compound & space group & method & result \\
\hline
Ti₂Pd₉Sn & P4/mmm, no. 123 & r²SCAN & Sn 5p electron count per atom (filled states) 2.5; occupied Sn 5p band centre relative to E_F -4.49 eV \\
C₂₅H₂₈O₄ & P1, no. 1 & r²SCAN+rVV10 & C 2p electron count per atom (filled states) 2.8; mean energy of the filled carbon 2p states measured from the valence band edge -4.66 eV; H 1s electron count per atom (filled states) 0.7; mean energy of the filled hydrogen 1s states measured from the valence band edge -4.75 eV; O 2p electron count per atom (filled states) 4.5; mean energy of the filled oxygen 2p states measured from the valence band edge -3.89 eV \\
Y₂Ir₂Sn & C2/c, no. 15 & r²SCAN & Y 4d electron count per atom (filled states) 2.0; occupied Y 4d band centre relative to E_F -2.68 eV; Ir 5d electron count per atom (filled states) 8.1; occupied Ir 5d band centre relative to E_F -2.80 eV; Sn 5s electron count per atom (filled states) 1.3; occupied Sn 5s band centre relative to E_F -8.27 eV \\
MgMnInO4 & P4122 & r²SCAN+U & Mn 3d electron count per atom (filled states) 4.9; mean energy of the filled manganese 3d states measured from the valence band edge -3.87 eV; In 5s electron count per atom (filled states) 0.5; mean energy of the filled indium 5s states measured from the valence band edge -6.03 eV; In 5p electron count per atom (filled states) 0.8; mean energy of the filled indium 5p states measured from the valence band edge -4.41 eV \\
CsZn₃F₉ & P6/mmm, no. 191 & r²SCAN & Cs 5p electron count per atom (filled states) 6.0; occupied Cs 5p band centre relative to E_F -4.61 eV; Zn 3d electron count per atom (filled states) 9.7; occupied Zn 3d band centre relative to E_F -4.21 eV; F 2p electron count per atom (filled states) 5.7; occupied F 2p band centre relative to E_F -2.10 eV \\
MnGaRhO6 & P42nm & r²SCAN+U & Mn 3d electron count per atom (filled states) 4.7; occupied Mn 3d band centre relative to E_F -4.41 eV; Ga 4s electron count per atom (filled states) 0.5; occupied Ga 4s band centre relative to E_F -6.48 eV; Ga 4p electron count per atom (filled states) 0.7; occupied Ga 4p band centre relative to E_F -4.71 eV \\
Ta4CoNi & I422 & r²SCAN & Ta 5d electron count per atom (filled states) 4.0; occupied Ta 5d band centre relative to E_F -2.26 eV; Co 3d electron count per atom (filled states) 7.8; occupied Co 3d band centre relative to E_F -2.22 eV; Ni 3d electron count per atom (filled states) 8.7; occupied Ni 3d band centre relative to E_F -2.89 eV \\
CsGaO₂ & Pbca, no. 61 & r²SCAN & Cs 5p electron count per atom (filled states) 5.9; mean energy of the filled cesium 5p states measured from the valence band edge -6.92 eV; Ga 4s electron count per atom (filled states) 0.5; mean energy of the filled gallium 4s states measured from the valence band edge -5.28 eV; Ga 4p electron count per atom (filled states) 0.9; mean energy of the filled gallium 4p states measured from the valence band edge -3.14 eV \\
C₉H₁₂N₂O₄ & P2₁, no. 4 & r²SCAN+rVV10 & C 2p electron count per atom (filled states) 2.8; mean energy of the filled carbon 2p states measured from the valence band edge -4.24 eV; H 1s electron count per atom (filled states) 0.6; mean energy of the filled hydrogen 1s states measured from the valence band edge -5.43 eV; O 2p electron count per atom (filled states) 4.6; mean energy of the filled oxygen 2p states measured from the valence band edge -3.23 eV \\
Ca₂Zn₅Al₃ & P4̄m2, no. 115 & r²SCAN & Zn 3d electron count per atom (filled states) 10; occupied Zn 3d band centre relative to E_F -7.46 eV; Al 3p electron count per atom (filled states) 2.9; occupied Al 3p band centre relative to E_F -2.86 eV \\
Cs3Na(CO3)2 & P-3m1 & r²SCAN & Cs 5p electron count per atom (filled states) 5.9; mean energy of the filled cesium 5p states measured from the valence band edge -7.24 eV; C 2p electron count per atom (filled states) 1.4; mean energy of the filled carbon 2p states measured from the valence band edge -5.63 eV; O 2p electron count per atom (filled states) 4.9; mean energy of the filled oxygen 2p states measured from the valence band edge -2.81 eV \\
Sc₁₂Ni₆Sn & Im3̄, no. 204 & r²SCAN & Sc 3d electron count per atom (filled states) 1.9; occupied Sc 3d band centre relative to E_F -1.52 eV; Ni 3d electron count per atom (filled states) 8.9; occupied Ni 3d band centre relative to E_F -2.24 eV; Sn 5s electron count per atom (filled states) 1.4; occupied Sn 5s band centre relative to E_F -7.86 eV \\
CoPaUS₄ & P1̄, no. 2 & r²SCAN & U 5f electron count per atom (filled states) 3.1; mean energy of the filled uranium 5f states measured from the valence band edge -0.68 eV; S 3p electron count per atom (filled states) 4.4; mean energy of the filled sulfur 3p states measured from the valence band edge -4.31 eV \\
CePdCl₆ & P1̄, no. 2 & r²SCAN+rVV10 & Ce 5d electron count per atom (filled states) 1.9; Ce 4f electron count per atom (filled states) 1.0; mean energy of the filled cerium 4f states measured from the valence band edge -1.41 eV; Pd 4d electron count per atom (filled states) 8.7; mean energy of the filled palladium 4d states measured from the valence band edge -1.92 eV; Cl 3p electron count per atom (filled states) 5.3 \\
LaRh₂Ir & R3̄m, no. 166 & r²SCAN & La 5d electron count per atom (filled states) 2.2; occupied La 5d band centre relative to E_F -2.64 eV; La 4f electron count per atom (filled states) 0.2; occupied La 4f band centre relative to E_F -1.74 eV; Rh 4d electron count per atom (filled states) 8.2; occupied Rh 4d band centre relative to E_F -2.56 eV \\
BaZnTiF₇ & P2₁/c, no. 14 & r²SCAN+U & Ba 5p electron count per atom (filled states) 6.0; mean energy of the filled barium 5p states measured from the valence band edge -12.39 eV; Zn 3d electron count per atom (filled states) 10; mean energy of the filled zinc 3d states measured from the valence band edge -5.88 eV; Ti 3d electron count per atom (filled states) 1.9; mean energy of the filled titanium 3d states measured from the valence band edge -3.53 eV \\
Mg₃In₂Sn & Cmmm, no. 65 & r²SCAN & In 5s electron count per atom (filled states) 1.6; occupied In 5s band centre relative to E_F -5.28 eV; In 5p electron count per atom (filled states) 2.7; occupied In 5p band centre relative to E_F -3.04 eV; Sn 5s electron count per atom (filled states) 1.8; occupied Sn 5s band centre relative to E_F -7.24 eV \\
Sc₁₀Si₃Sb₃ & P6̄2m, no. 189 & r²SCAN & Sc 3d electron count per atom (filled states) 1.9; occupied Sc 3d band centre relative to E_F -1.75 eV; Si 3p electron count per atom (filled states) 3.4; occupied Si 3p band centre relative to E_F -2.46 eV; Sb 5s electron count per atom (filled states) 1.5; occupied Sb 5s band centre relative to E_F -10.40 eV \\
Al₂TeO₆ & P321, no. 150 & r²SCAN & Al 3p electron count per atom (filled states) 0.7; mean energy of the filled aluminum 3p states measured from the valence band edge -4.13 eV; Te 5s electron count per atom (filled states) 0.7; mean energy of the filled tellurium 5s states measured from the valence band edge -9.65 eV; Te 5p electron count per atom (filled states) 1.3; mean energy of the filled tellurium 5p states measured from the valence band edge -5.61 eV \\
V₂SbO₆ & P4₂nm, no. 102 & r²SCAN+U & O 2p electron count per atom (filled states) 5.0; mean energy of the filled oxygen 2p states measured from the valence band edge -4.52 eV \\
Cs4NaU3O12 & Im-3m & r²SCAN & O 2p electron count per atom (filled states) 4.6; occupied O 2p band centre relative to E_F -1.95 eV \\
AgIn₃Sn₂S₈ & R3m, no. 160 & r²SCAN & Ag 4d electron count per atom (filled states) 9.8; occupied Ag 4d band centre relative to E_F -3.80 eV; In 5s electron count per atom (filled states) 0.9; occupied In 5s band centre relative to E_F -6.99 eV; In 5p electron count per atom (filled states) 1.5; Sn 5s electron count per atom (filled states) 1.5 \\
Sr₃ZnCoO₆ & C2/c, no. 15 & r²SCAN+U & Zn 3d electron count per atom (filled states) 9.9; mean energy of the filled zinc 3d states measured from the valence band edge -4.67 eV; Co 3d electron count per atom (filled states) 6.9; mean energy of the filled cobalt 3d states measured from the valence band edge -3.42 eV; O 2p electron count per atom (filled states) 5.2; mean energy of the filled oxygen 2p states measured from the valence band edge -1.99 eV \\
C₆H₁₇NO₂P₂ & P1̄, no. 2 & r²SCAN+rVV10 & C 2p electron count per atom (filled states) 3.4; mean energy of the filled carbon 2p states measured from the valence band edge -4.76 eV; H 1s electron count per atom (filled states) 0.6; mean energy of the filled hydrogen 1s states measured from the valence band edge -5.01 eV; P 3p electron count per atom (filled states) 1.6; mean energy of the filled phosphorus 3p states measured from the valence band edge -4.54 eV \\
RbLi₆SbO₆ & R3̄m, no. 166 & r²SCAN & Rb 4p electron count per atom (filled states) 5.9; mean energy of the filled rubidium 4p states measured from the valence band edge -9.85 eV; Sb 5s electron count per atom (filled states) 0.7; mean energy of the filled antimony 5s states measured from the valence band edge -7.07 eV; Sb 5p electron count per atom (filled states) 1.1; mean energy of the filled antimony 5p states measured from the valence band edge -3.85 eV \\
Y₃ZnIn₃Ge₂ & P6̄2m, no. 189 & r²SCAN & Y 4d electron count per atom (filled states) 2.2; occupied Y 4d band centre relative to E_F -2.44 eV; Zn 3d electron count per atom (filled states) 9.9; occupied Zn 3d band centre relative to E_F -8.10 eV; In 5s electron count per atom (filled states) 1.1; occupied In 5s band centre relative to E_F -6.16 eV \\
PbTeO₄ & C2/c, no. 15 & r²SCAN & Te 5p electron count per atom (filled states) 1.3; mean energy of the filled tellurium 5p states measured from the valence band edge -5.81 eV; O 2p electron count per atom (filled states) 5.0; mean energy of the filled oxygen 2p states measured from the valence band edge -2.61 eV \\
Rb₃AuHCl & P2₁/m, no. 11 & r²SCAN+rVV10 & Cl 3p electron count per atom (filled states) 5.8; mean energy of the filled chlorine 3p states measured from the valence band edge -2.68 eV \\
Ti₂Mn₂C₃ & C2/m, no. 12 & r²SCAN & Ti 3d electron count per atom (filled states) 2.8; occupied Ti 3d band centre relative to E_F -3.34 eV; Mn 3d electron count per atom (filled states) 5.6; occupied Mn 3d band centre relative to E_F -3.19 eV; C 2p electron count per atom (filled states) 3.4; occupied C 2p band centre relative to E_F -4.13 eV \\
Zn₂In₂F₇ & C2/m, no. 12 & r²SCAN & F 2p electron count per atom (filled states) 5.7; occupied F 2p band centre relative to E_F -6.67 eV \\
Sr₂YbSbBr₃ & P4/mmm, no. 123 & r²SCAN+rVV10 & Sb 5p electron count per atom (filled states) 4.7; mean energy of the filled antimony 5p states measured from the valence band edge -2.34 eV; Br 4p electron count per atom (filled states) 5.6; mean energy of the filled bromine 4p states measured from the valence band edge -5.22 eV \\
CdBeSe2 & I-42d & r²SCAN & Cd 4d electron count per atom (filled states) 10; mean energy of the filled cadmium 4d states measured from the valence band edge -7.90 eV; Se 4p electron count per atom (filled states) 4.8; mean energy of the filled selenium 4p states measured from the valence band edge -2.29 eV \\